{"formula": "rhombohedral Sc₂SbTe", "sg": "R-3m, no. 166", "xc": "SCAN", "computed band gap [eV]": 0.00}
{"formula": "rhombohedral RhMgF₆", "sg": "R-3, no. 148", "xc": "HSE06", "computed band gap [eV]": 2.18}
{"formula": "tetragonal NbTiGe₂As₂", "sg": "P4mm, no. 99", "xc": "TM", "computed band gap [eV]": 0.00}
{"formula": "CaI2", "sg": "P42/mnm", "xc": "WC", "computed band gap [eV]": 3.23, "experimental value": "CaI2 (P-3m1): band gap 6.0 eV"}
{"formula": "tetragonal LaPtGe₂Al", "sg": "I4mm, no. 107", "case": "same cell size and shape as LaPtGe₂Si", "xc": "AM05", "computed band gap [eV]": 0.00}
{"formula": "tetragonal Ag₄TiMg₃", "sg": "P4/mmm, no. 123", "case": "same cell size and shape as Mg₃ScAg₄", "xc": "WC", "computed band gap [eV]": 0.00}
{"formula": "orthorhombic Pb₂PtCaO₆", "sg": "Cmmm, no. 65", "case": "under uniaxial strain of +1.5% in the [100] direction", "xc": "PBEsol", "computed band gap [eV]": 0.00}
{"formula": "cubic Au₂Sr", "sg": "Fd-3m, no. 227", "xc": "MS-PBEl", "computed band gap [eV]": 0.00}